Simulation summary

When P-substituted 2H-MoS$_2$ (P63/mmc, 2.08% of S replaced, N_P = 7.7×10²⁰ cm⁻³) (non-SOC calculation, bulk layered phase, ordered array of charge-neutral dopants, undoped lattice constants from r2SCAN+rVV10) is calculated with LAK on r²SCAN+rVV10 geometries (remark: not checked against measurements), the energy of the conduction valley at K relative to the band edge (undoped host) is 0.039 eV and the change on doping in the energy of the conduction valley at K relative to the band edge is 0.008 eV.

We ran HSE06 (partly with r²SCAN force constants) + T-matrix and Boltzmann transport on In on the Si site (In$_{\mathrm{Si}}$) in β-SiC (N$_{defect}$ = 1e20 cm^-3, charge state -1, free-carrier scattering omitted) (remark: the same calculation in r2SCAN missed its lab check on dopants that give free carriers; may not be converged in the phonon mesh; from a small supercell, whose images affect the defect strongly) and found that its lattice thermal conductivity at room temperature with defect scattering from the mass difference only is 218 W m⁻¹ K⁻¹.

When the first-order saddle point on the gas-phase ligand-exchange pathway from WOCl$_4$ + SiH$_2$I$_2$ to WOCl$_3$I + SiH$_2$ClI (along the singlet reaction coordinate) is calculated with ωB97X-D3(BJ), the breaking W–Cl bond length is 2.68 Å, the MBO of the breaking W–Cl bond is 0.43, the breaking Si–I bond length is 2.69 Å, the MBO of the breaking Si–I bond is 0.66, the W···I separation in the nascent bond is 2.76 Å and the Mayer bond order of the forming W-I bond is 0.71.

We ran harmonic transition-state theory on r²SCAN+rVV10//rev-vdW-DF2 on the splitting of AlH$_2$(CH$_3$)* into AlH$_2$* and CH$_3$* on the Al$_3$Ti(110) surface with aluminum as the outermost layer (remark: the same calculation in rev-vdW-DF2 missed its lab check on barriers) and found that its log10 k$_{fwd}$ (s⁻¹) at 200 °C is 6.9, its log10 k$_{fwd}$ (s⁻¹) at 300 °C is 7.9, its log10 k$_{fwd}$ (s⁻¹) at 400 °C is 8.6, its log10(k$_{rev}$/s⁻¹) at 300 °C, per site at unit coverages is 12.5 and its base-10 logarithm of the reactive sticking coefficient at 300 °C is 0.0.